Within r2SCAN-D4//ωB97X-D3(BJ), e + In(CF3)2 → CF3 + In(CF3)+ + 2e (dissociative ionization, gas phase) (remark: not checked against measurements) is found to have a 0 K thermochemical threshold energy of 8.81 eV.

Within PBE0-D3(BJ)//ωB97X-D3(BJ), the gas-phase dissociative electron attachment e⁻ + AgCl(PH3) → Ag(PH3)⁻ (as loosely held pieces) + Cl (remark: not checked against measurements) is found to have a 0 K thermochemical threshold energy of 3.16 eV.

Within ωB97M-V//ωB97X-D3(BJ), the gas-phase dissociative electron attachment e⁻ + SnMe2F → SnMe2 + F⁻ (remark: not checked against measurements) is found to have a 0 K thermochemical threshold energy of 0.70 eV.

Within B2GP-PLYP-D3(BJ)//ωB97X-D3(BJ), the gas-phase ion-pair formation e⁻ + RhI(CO)2 → Rh(CO)2⁺ + I⁻ + e⁻ (remark: not checked against measurements; a ground state's spin is unsure) is found to have a 0 K thermochemical threshold energy of 7.74 eV.

Within B2GP-PLYP-D3(BJ)//ωB97X-D3(BJ), electron ionization of gaseous IrF with loss of a neutral fluorine atom to leave Ir⁺ + 2e⁻ (remark: not checked against measurements; includes a large, rough spin-orbit shift; a ground state's spin is unsure) is found to have a 0 K thermochemical threshold energy of 12.80 eV.

Within r2SCAN-D4//ωB97X-D3(BJ), the gas-phase electron-impact dissociative ionization e + RhO3 → RhO2⁺ + O + 2e (remark: not checked against measurements) is found to have a 0 K thermochemical threshold energy of 13.60 eV.

Within r2SCAN-D4//ωB97X-D3(BJ), the gas-phase ion-pair formation e⁻ + SbHMe → SbMe⁺ + H⁻ + e⁻ (remark: not checked against measurements) is found to have a 0 K thermochemical threshold energy of 9.99 eV.

Within PBE0-D3(BJ)//ωB97X-D3(BJ), gas-phase negative ion formation via e⁻ + CF2Cl2 → CF2Cl + Cl⁻ (remark: not checked against measurements) is found to have a 0 K thermochemical threshold energy of -0.16 eV.